Simulation summary

Q: What does DFT-HSE06 give for MgCd4TeSe4 in I-4?
A: The theoretical bandgap energy is 1.84 eV.

Task: estimate the DFT-HSE06 result for Rb2Pb3O7 in #10.
Answer: theoretical bandgap energy 1.84 eV